cubic FePd (iron palladium) (#221), P = 1.5 GPa / DFT-LDA (remark: not the ground state) / atomic volume 13 Å3/atom
Li2F (P-3m1) / PBE+SOC (remark: without LO-TO splitting) / highest Γ-point phonon frequency 541 cm⁻¹
orthorhombic ordered NiSi0.5Ge0.5 (#26) / WC / density of states N(E) averaged over approximately E_F ± 0.2 eV 0.275 states/eV per atom
orthorhombic CrCTe (#31), under biaxial strain of +2% in the (010) plane / GGA-PBE / unit cell dimension a 3.461 angstrom / length of lattice vector b 4.631 angstrom / lattice parameter c 5.905 angstrom / density ρ 6.723 g/cm^3 / average nearest-neighbour interatomic distance 2.115 angstrom / distance from carbon to the closest atom in its first coordination shell 2.080 angstrom